Simulation summary

Zn6SnO8 [Fm-3m] was studied in GGA-PBEsol, where its frequency of the highest optical mode at Γ in the computed cell equals 578.4 1/cm, its ν_VRH equals 0.327, its polycrystalline P-wave velocity equals 5.917 km s⁻¹, its vt (polycrystal) equals 2.997 km s⁻¹ and its θD from elastic constants equals 454.2 K.
Within HISS, the (100) surface of As3 B5 Sb2 [C2] (15.7 Å slab) is found to have a CBM depth below vacuum of 5.01 eV.
Br2 Pd1 Se6 [P-1] was studied in mBEEF, where its theoretical widest band gap in the vicinity of the Fermi level equals 1.229 eV and its theoretical electronic gap between occupied and empty levels equals 1.229 eV.
Arsenic-site phosphorus (P_As) in arsenic telluride [P-1] (substituted fraction x = 1/14) was studied in DFT-LDA (remark: doubtful: it includes the strain energy of another functional's geometry), where its energy of substitution equals 0.56 eV.
Within r²SCAN, Si substituting for Al in AlB2N3 [P63mc] (12.5% Si) is found to have a lattice parameter a of 2.732 Å, a unit cell dimension c of 13.63 Å, an average distance from the dopant site to its 4 nearest neighbors of 1.751 Å and a ΔV_atom/V_atom of -0.787 %.
Within GGA-PBEsol, a neutral aluminum vacancy (V_Al) (next to 4 P) in Al2 Ga1 P2 Sb1 [Imm2] (supercell size: 30 atoms, reference: pure elements) is found to have an E_form of 4.02 eV.
Within r²SCAN, Fe5 Ru1 Si3 Ti3 [Imm2] is found to have a polycrystalline shear modulus in the Voigt-Reuss-Hill approximation of 162.8 GPa, an E_VRH of 401.8 GPa, a ν_VRH of 0.234, a polycrystalline P-wave velocity of 8.046 km s⁻¹, a vt (polycrystal) of 4.741 km s⁻¹ and a θD from elastic constants of 690.6 K.
Within HSE, a neutral selenium antisite on the palladium site (Se_Pd) in a sheet of Pd2 Se3 (simulation box of 20 atoms) is found to have an ionisation energy of 5.30 eV.
Within HSE12, Bi1 Cd1 Cu1 [F-43m] is found to have a theoretical energy band gap of 0.00 eV.
V substituting for Hf in HfCl2Br2 [P2/c] (1 in 6) was studied in HSE06+D3(BJ) (remark: doubtful), where its theoretical widest band gap in the vicinity of the Fermi level equals 2.132 eV.
A neutral sodium antisite on the aluminum site (Na_Al) in Al1 Cl1 H4 Na2 O4 [P4/nmm] (supercell size: 48 atoms, reference: pure elements) was studied in r²SCAN, where its E_form equals 9.64 eV.
Within r2SCAN+D3(BJ), a neutral oxygen vacancy (V_O) (next to 1 Ca and 1 Sn) in Ba3 Ca1 O9 Sn2 [P-3m1] (simulation box of 30 atoms) is found to have a D(E) averaged from about 0.4 eV below to about 0.4 eV above EF of 0.629 states/eV per atom.
The (110) surface of Po1 Tb1 [Fm-3m] (9.0 Å slab) was studied in GGA-PBEsol, where its spin polarization ratio near the Fermi energy equals -84.15 % and its maximum spin magnetic moment on a single atom equals 5.646 Bohr magnetons.
Cd1 Mg1 S2 [P-4m2] was studied in HSE, where its theoretical widest band gap in the vicinity of the Fermi level equals 3.003 eV and its theoretical electronic gap between occupied and empty levels equals 3.003 eV.
Within optB88-vdW, La1 Mg1 Zn1 [P31m] is found to have a D(E) averaged from about 0.4 eV below to about 0.4 eV above EF of 0.867 states/eV per atom.
Cu1 Mn1 Si4 V10 [I-42m] was studied in r²SCAN, where its density ρ equals 6.138 g cm⁻³, its mean nearest-neighbor separation equals 2.363 Å, its lattice parameter a equals 6.555 Å, its unit cell dimension c equals 9.322 Å, its average nearest-neighbor distance around Mn (CN = 14) equals 2.681 Å and its average nearest-neighbor distance around Cu (CN = 14) equals 2.726 Å.